Simulation summary

compound, system, functional, Bader charge of Mn [e], Hirshfeld moment of Mn [μB], net spin moment [μB], shortest Mn-C distance [Å]
single Mn adatom on freestanding graphene with a four-atom hole (one C and its three neighbours) passivated by one H per rim atom (6 rim atoms), at the relaxed adatom position, r2SCAN+rVV10, 0.65, 5.47, 5, 2.32